Task: estimate the r²SCAN+rVV10 result for PhEt adsorbed on α-cristobalite SiO2(101) with 4.9 single silanols per nm² (coverage 0.61 × 10¹⁴ cm⁻², molecular state) (remark: this method missed its lab check).
Answer: adsorption energy (negative if bound) -0.69 eV

Q: What does RPBE-D3//r²SCAN+rVV10 give for CH<sub>3</sub>F on the Si(100)-(2×1):Cl surface, one Cl on every dimer atom (coverage 0.85 × 10¹⁴ cm⁻², molecular state) (remark: not checked against measurements)?
A: The adsorption energy (negative if bound) is -0.14 eV.

Task: estimate the rev-vdW-DF2//r²SCAN+rVV10 result for MeOH adsorbed on bare monoclinic HfO2(001) (coverage 0.95 × 10¹⁴ cm⁻², molecular state) (remark: the surface is metastable, as it has a lower form; at best metastable, as a reacted form is lower in r2SCAN+rVV10).
Answer: adsorption energy (negative if bound) -1.57 eV

Task: estimate the r²SCAN+rVV10 result for tetramethylethylenediamine adsorbed on hydroxylated α-Al2O3(0001), with 15.3 bridging OH per nm² (coverage 0.73 × 10¹⁴ cm⁻², molecular state) (remark: not checked against measurements).
Answer: adsorption energy (negative if bound) -1.18 eV